reaction Ni(dmap)2* → Ni(dmap)* + dmap* on Al-terminated NiAl(100), dmap: 1-dimethylamino-2-propoxide by harmonic transition-state theory on RPBE//rev-vdW-DF2 (remark: a bond is so stretched that an adsorbate may be little more than its pieces) → log10 of the forward rate constant in s⁻¹ (200 °C) 11.8, log10 of the forward rate constant in s⁻¹ (300 °C) 12.0, log10 of the forward rate constant in s⁻¹ (400 °C) 12.1
clean Pd(111) surface after uptake of 3.8 O atoms/nm², 0.79 nm² surface cell by r²SCAN+rVV10 (remark: its electronic state is in doubt; r2SCAN+rVV10's magnetism here may be an artefact) → mean Bader charge (added O bonded to 3 Pd, in an fcc hollow) -0.74 e, mean O-Pd bond length (added O bonded to 3 Pd, in an fcc hollow) 1.978 Å
the reaction SiH3CH3* → CH3* + SiH3* on Ni/Si-terminated NiSi(111) precovered with 1.9 acac per nm², 1.54 nm² cell, acac: acetylacetonate by RPBE//rev-vdW-DF2 (remark: only an estimate, as no saddle converged; the reactant is unbound in this method, so this means little) → activation barrier from the adsorbed reactant 1.71 eV
Si(100)-2×1 saturated with one NH2 and one H per dimer (NH2 groups aligned on one side of the row), band of the scissor of NH2 bonded to Hf and Si (one mode per cell) at the reacting site after the step N-H* + HfCl4 → N-HfCl3* + HCl, cell area 1.2 nm² by PBEsol (remark: not checked against measurements; the product may have lower forms) → infrared intensity (per cell, field normal to the surface) 1.6 km/mol